Formula, Case, Method, Remark, Result
metal-insulator-metal stack of monoclinic (010) HfO₂ with (001) TiN electrodes, N atom (bonded to 5 Ti at 2.04 to 2.09 Å; 2.7 Å from the defect's centre; 2.2 Å into the electrode from the electrode's outer plane) at Si on Ti's site (0.5 Å outside the electrode's outer plane) in a stack, PBEsol ΔSCF on r²SCAN geometries, "atoms' shifts narrowly missed their lab check; one small model of the interface; the stack has a lower, rebuilt form", "N 1s BE (vs. E_F, calibrated to one measured line) 396.86 eV; N 1s XPS chemical shift from the mean line of the electrode interior in the defect-free stack -0.41 eV; initial-state contribution to the N 1s core-level shift relative to the mean line position inside the electrode without the defect -0.40 eV; final-state contribution to the N 1s core-level shift relative to the mean line inside the electrode without the defect -0.01 eV"
monolayer WSe₂ with an adsorbed Nb_5 cluster, "most favorable adsorption geometry found, cluster unreacted with the surface", rev-vdW-DF2, the same calculation in r2SCAN+rVV10 missed its lab check; the intact adatom is only metastable, "island binding energy per atom with respect to well-separated adatoms (> 0 if bound) 2.78 eV; adatom detachment energy (one atom, final state an isolated adatom) 4.09 eV"
interstitial H near the interface of pseudomorphic Al0.5Ga0.5N on GaN(0001), "2.4 Å into the Al0.5Ga0.5N from interface 1, the Ga face, (0001), of GaN against Al0.5Ga0.5N, bonded to 1 N at charge +1, bonded to 1 Al + 2 Ga at charge -1", TASK, one site in one model; the same calculation in HSE06 missed its lab check, "trap energy E_T − E_V for the +1/-1 transition, with respect to the GaN valence band 2.29 eV"
perovskite-type PbTiO₃, "(110) film, -2% epitaxial strain, Pm phase", r²SCAN+rVV10, not checked against measurements, effective coordination number (ECN) of titanium 5.1; largest deviation of Ti from its ideal lattice site 0.27 Å; largest deviation of O from its ideal lattice site 0.02 Å
HfO₂ layer on the (001) surface of silicon, O atom (bonded to 2 Hf at 1.85 to 2.07 Å with an angle of 126°; 4.2 Å from the defect's centre; 2.5 Å into the amorphous HfO2 from the interface) at an O vacancy (charge +2; 3.2 Å into the amorphous HfO2 from the interface) in a stack, HSE06 ΔSCF, atoms' shifts narrowly missed their lab check; one small model of the interface; not converged with the cell's size, O 1s BE shift vs. the same atom without the defect 1.14 eV
the reaction CH3CH2I* → C2H5* + I* on Ru(0001) precovered with 1.9 (MeCp) per nm², 1.59 nm² cell, harmonic transition-state theory on rev-vdW-DF2, this method missed its lab check on clean surfaces' barriers; further bonds break past the saddle, "log10 of the forward rate constant in s⁻¹ at 200 °C 12.2; log10 of the forward rate constant in s⁻¹ at 300 °C 12.3; log10 of the forward rate constant in s⁻¹ at 400 °C 12.4; log10 of the reverse rate constant in s⁻¹ at 300 °C, per site at unit coverages -1.9"
amorphous In-Ga-Zn oxide (In:Ga:Zn = 2:1:1), "In atom (neighbours O at 2.05, 2.16, 2.22 and 2.44 Å; nearest metal In at 3.11 Å; 1.83 Å from the defect) with the most spin in its sphere at an O vacancy with one H 2.4 Å away (charge 0; as H on metal; the missing O was bonded to 1 In and 2 Ga; the metals nearest to the vacant site are In at 1.8 Å, In at 2.4 Å, Ga at 2.6 Å, Zn at 3.0 Å and Ga at 3.5 Å)", HSE06 on r²SCAN geometries, not checked against measurements; a learned potential made the glass; this method's Ga and In couplings were 30 to 70% too small in two measured radicals; the isotropic part lacks core polarization; this form is never the stable one in HSE06, isotropic hyperfine constant A_iso of ¹¹⁵In 5756 MHz; ¹¹⁵In hyperfine interaction along the principal axis of weakest coupling 5645 MHz; principal ¹¹⁵In hyperfine coupling constant of intermediate magnitude 5658 MHz; A_max(¹¹⁵In) (hyperfine principal value of largest magnitude) 5965 MHz
"near-interface Si dangling bond backed by three Si, HfSiO₄ on Si(001)", "0.5 Å into the Si from interface 2, the lower (001) face of Si against HfSiO4, total charge 0, reaction: Si-H + H2O → Si-OH + H2", r²SCAN, one path at one site in one model; only H's modes are counted; not checked against measurements, "ZPE correction to the forward barrier (H) -0.173 eV; zero-point correction to the forward migration or reaction barrier for ²H -0.123 eV; ZPE(transition state) − ZPE(final state) for hydrogen -0.017 eV; ZPVE correction to the reverse reaction barrier with D -0.012 eV; ΔE_ZPE (reaction, H) -0.156 eV; zero-point vibrational energy (ZPVE) correction to the energy of reaction, deuterium case -0.110 eV"
"a single Zn adatom on θ-TaN(0001), with a full layer of NH in the places of the next N", -, rev-vdW-DF2, the same calculation in r2SCAN+rVV10 missed its lab check on barriers; an idealized termination, lowest-barrier direction's hop activation energy 0.010 eV
"dissociation of adsorbed Si(CH₃)₂(CHCH₂) into adsorbed Si(CH₃)(CHCH₂) and CH₃ on the (101) surface of θ-CuAl₂, Al/Cu-terminated", -, harmonic transition-state theory on rev-vdW-DF2, this method missed its lab check on barriers; the surface itself rearranges, "log10 of the reverse rate constant in s⁻¹ at 300 °C, per site at unit coverages 7.6"
amorphous In-Ga oxide (In:Ga = 3:1), "O atom (bonded to 4 In; 3.24 Å from the defect) at an O vacancy holding one H (charge +1; as H on metal; the missing O was bonded to 4 In; nearest metals In at 2.2 Å, In at 2.4 Å, In at 2.6 Å, In at 2.7 Å and Ga at 2.9 Å)", LAK on r²SCAN geometries, such values missed their lab check; a learned potential made the glass, ¹⁷O quadrupole coupling constant (C_Q) 1.18 MHz
bare Al(111), "reaction GaMe3 → GaMe2* + Me* (dissociative adsorption), 1.10 nm² cell", RPBE//r²SCAN+rVV10, r2SCAN+rVV10 missed its lab check on barriers, "forward reaction barrier from the adsorbed state 0.08 eV; E_TS − E(separated reactants) 0.41 eV; E_a,rev 0.21 eV; effective energy barrier (largest climb from any state to any later state on the path) 0.41 eV"